First-principles data

Within WC, a (001)-oriented surface of thallium triiodide (space group No. 62) (film thickness 4.8 Å) (remark: doubtful: it includes the strain energy of another functional's geometry) is found to have a surface energy of 0.1 J/m2.
A (100)-oriented surface of CuBiSF2 (space group No. 63) (film thickness 7.7 Å) was studied in HSEsol (remark: doubtful: it includes the strain energy of another functional's geometry), where its surface energy equals 0.2 J/m2.